rhombohedral ZrY₂CaO₆ in R3, #146, Nb_Zr by r2SCAN with HSE06 band edges → zero-phonon line energy E_ZPL for capture of a hole by the defect with charge 0 4.63 eV, E_rel (h⁺ capture at q = 0) 1.12 eV, mean phonon energy of the q → q + 1 hole-capture transition with q = 0 71 meV, HR factor S, lower limit (h⁺ capture, charge state 0) 15.9, classical barrier for nonradiative hole capture in charge state 0 2.74 eV, PL peak position for radiative hole capture by the 0 charge state 3.51 eV
monoclinic lithium hexatitanate in C2/m, #12, Ti_Li by r2SCAN with HSE06 band edges → zero-phonon line energy E_ZPL for capture of a hole by the defect with charge +2 2.37 eV, E_rel (h⁺ capture at q = +2) 0.94 eV, mean phonon energy of the q → q + 1 hole-capture transition with q = +2 79 meV, classical barrier for nonradiative hole capture in charge state +2 0.55 eV, PL peak position for radiative hole capture by the +2 charge state 1.43 eV, emission linewidth at 300 K for hole capture by the +2 charge state 0.67 eV
triclinic K₂Zn(H₂P₂O₇)₂·2H₂O in P-1, #2, v_H, site 2i at 0.45 0.23 0.43 by r2SCAN with HSE06 band edges → zero-phonon line for electron capture in charge state 0 5.26 eV, reorganisation energy λ for electron capture by a centre of charge 0 1.34 eV, mean energy of the phonons coupled to electron capture by a center of charge 0 112 meV, classical electron capture barrier ΔEb (initial charge 0) 2.86 eV, luminescence peak if a centre of charge 0 captures an electron radiatively 3.92 eV, emission linewidth at 300 K for electron capture by the 0 charge state 0.93 eV
monoclinic Bi₂CaO₄ in C2/c, #15, Oᵢ by r2SCAN with HSE06 band edges → zero-phonon line energy E_ZPL for capture of a hole by the defect with charge -2 1.87 eV
zinc-blende GeSi in F-43m, Cu on Si's site by DD-RSH-CAM → zero-phonon line for electron capture in charge state 0 0.59 eV, reorganisation energy λ for electron capture by a centre of charge 0 0.14 eV, mean energy of the phonons coupled to electron capture by a center of charge 0 29 meV, luminescence peak if a centre of charge 0 captures an electron radiatively 0.45 eV, emission linewidth at 300 K for electron capture by the 0 charge state 0.21 eV
zinc blende cadmium monosulfide, Crᵢ by DD-RSH-CAM (remark: further charges may be stable) → zero-phonon line energy E_ZPL for capture of a hole by the defect with charge +1 1.77 eV, E_rel (h⁺ capture at q = +1) 0.56 eV, mean phonon energy of the q → q + 1 hole-capture transition with q = +1 31 meV, PL peak position for radiative hole capture by the +1 charge state 1.20 eV, emission linewidth at 300 K for hole capture by the +1 charge state 0.42 eV
rhombohedral WY₆O₁₂ in R-3, #148, Wᵢ by r2SCAN with HSE06 band edges (remark: further charges may be stable) → zero-phonon line for electron capture in charge state +6 2.53 eV, reorganisation energy λ for electron capture by a centre of charge +6 1.10 eV, mean energy of the phonons coupled to electron capture by a center of charge +6 64 meV, Huang–Rhys factor S (lower bound, electron capture, q = +6) 17.3, classical electron capture barrier ΔEb (initial charge +6) 0.46 eV, luminescence peak if a centre of charge +6 captures an electron radiatively 1.42 eV
beta-tin(II) tetraborate, Bᵢ by r2SCAN with HSE06 band edges (remark: further charges may be stable) → zero-phonon line energy E_ZPL for capture of a hole by the defect with charge +2 3.00 eV, E_rel (h⁺ capture at q = +2) 1.37 eV, mean phonon energy of the q → q + 1 hole-capture transition with q = +2 85 meV, classical barrier for nonradiative hole capture in charge state +2 0.48 eV, PL peak position for radiative hole capture by the +2 charge state 1.63 eV, emission linewidth at 300 K for hole capture by the +2 charge state 0.84 eV